Computed values

ordered HfSe0.75S1.25 (space group P3m1)
functional: PBE+D3(BJ)
total energy with respect to the Cm configuration with 58% unlike-atom pairs: -1.339 meV atom⁻¹

ordered In0.5Ga0.5Sb (space group Cm), ordering with Cm symmetry, 54% of pairs unlike
functional: DFT-LDA
remark: doubtful: it includes the strain energy of another functional's geometry
total energy with respect to the Cm configuration with 58% unlike-atom pairs: 5.343 meV atom⁻¹

ordered Mg0.5Zn0.5Te (space group Cm), ordering with Cm symmetry, 54% of pairs unlike
functional: DFT-LDA
total energy with respect to the Cm configuration with 58% unlike-atom pairs: 5.011 meV atom⁻¹

CdZnO2 (space group Cm), Cm order with 50% unlike pairs
functional: HSE06+D3(BJ)
remark: doubtful: it includes the strain energy of another functional's geometry
total energy with respect to the Cm configuration with 58% unlike-atom pairs: 24.13 meV atom⁻¹